MoTl4O5 (space group P63) was studied in r2SCAN meta-GGA, where its formation energy per atom equals -1.3 eV per atom.
Ag3KO2 (space group R-3m) was studied in r2SCAN meta-GGA, where its formation energy per atom equals -0.5 eV per atom.
Within r2SCAN meta-GGA, InAl4Sb5 (space group I-4) is found to have a formation energy per atom of -0.3 eV per atom.
Within r2SCAN+rVV10, plumboselite (Pb3O5Se) is found to have a formation energy per atom of -1.2 eV per atom.
Within r2SCAN meta-GGA, LiBaPdSi (space group P4/nmm) is found to have a formation energy per atom of -0.5 eV per atom.
wurtz-kesterite SnZnLi2Se4 was studied in r2SCAN+rVV10, where its formation energy per atom equals -0.9 eV per atom.
Within r2SCAN+D3, Se2S6I2 (space group C2/c) is found to have a formation energy per atom of 0.0 eV per atom.
Within DFT (PBEsol), MnCaBaH7 (space group P-421m) is found to have a formation energy per atom of -0.5 eV per atom.
Within r2SCAN meta-GGA, Ca2AlCl7 (space group C2) is found to have a formation energy per atom of -2.3 eV per atom.
NaKSiF6 (space group P42/mmc) was studied in DFT (PBE), where its formation energy per atom equals -3.1 eV per atom.
Sc2Co5O12 (space group P-1) was studied in DFT (PBE), where its formation energy per atom equals -1.6 eV per atom.
Zr2MgBaS6 (space group P-31m) was studied in r2SCAN+rVV10, where its formation energy per atom equals -1.9 eV per atom.